| Compound | System | Functional | Remark | Change in adsorption energy from the clean surface (positive if weaker) [eV] |
|---|---|---|---|---|
| BH3 on (CH3)3CN/Mo(110) at a precoverage of 2.9 (CH3)3CN/nm² | slab area 1.75 × 10⁻¹⁴ cm² per cell | rev-vdW-DF2 | this method missed its lab check on clean surfaces; the clean surface's cell may differ in width | 0.08 |
| atomic O adsorbed on Ru(0001) precovered with 1.3 dmbd per nm² | 1.59 nm² cell, dmbd: 2,3-dimethylbutadiene | r2SCAN+rVV10//rev-vdW-DF2 | the same calculation in rev-vdW-DF2 missed its lab check on clean surfaces; the clean surface's cell may differ in width | -0.05 |
| NH2 on Rh(111) in the presence of preadsorbed acac (1.3 ligands/nm²) | 1.57 nm² cell, acac: acetylacetonate | optB88-vdW//rev-vdW-DF2 | the same calculation in rev-vdW-DF2 missed its lab check on clean surfaces; the clean surface's cell may differ in width | -0.03 |